## AlCl3 adsorbed on AlN(10-10), with one NH2 on each top Al and one H on each top N, coverage 1.08 per nm², intact
r2SCAN+rVV10 results
surface distortion energy: 1.41 eV
ΔE_def of the adsorbate: 2.02 eV
interaction energy of the deformed adsorbate and surface: -5.91 eV
change in nonlocal dispersion energy on adsorption: -0.43 eV
change in zero-point energy upon adsorption: 0.04 eV
highest normal-mode wavenumber of the adsorbate in the harmonic approximation: 672 1/cm

## wurtzite ZnO, carbon substitutional on oxygen (CO), charge -1, spin 1/2, about C1 symmetry, nucleus: Zn with 1 C at 1.96 Å and 3 O at 1.98 to 2.03 Å, 1.96 Å from the atom with the most spin
PBEsol on HSE06 geometries results
remark: the isotropic part lacks core polarization
⁶⁷Zn isotropic hyperfine interaction A_iso: 73.8 MHz
b(⁶⁷Zn) (hyperfine convention A∥ = a + 2b): 8.39 MHz

## gas-phase reaction MoF3 → MoF2 + F
a collision-limit estimate on CCSD(T)//PBE0-D3(BJ) with Lindemann falloff results
remark: not checked against measurements
log₁₀ kub (s⁻¹), upper bound at T = 300 °C and p(N2) = 100 Pa: -33.4

## the reaction SiHCl2* → SiHCl* + Cl* on Si-terminated C49-TiSi2(021) (axes a < c < b)
harmonic transition-state theory on rev-vdW-DF2 results
remark: this method missed its lab check on barriers
log10(kf/s⁻¹) at 200 °C: 6.5
log10(kf/s⁻¹) at 300 °C: 7.5
log10(kf/s⁻¹) at 400 °C: 8.3
log₁₀(k_−1/s⁻¹), reverse step, per site with θ = 1 for each reacting adsorbate, T = 300 °C: 3.6